{"compound": "O-Al2 dangling bond near the amorphous-Al₂O₃/monolayer-MoS₂ heterointerface", "system": "1.3 Å into the amorphous Al2O3 from interface 1", "method": "HISS", "remark": "one site in one model; shallow levels aren't counted; the defect moves or rebonds away from this site; includes a wider rearrangement of the stack; its depth differs with its charge", "q_stable at E_F = E_V(monolayer MoS₂) [e]": 1, "stable charge state with the Fermi level at the conduction band minimum of monolayer MoS₂ [e]": -1}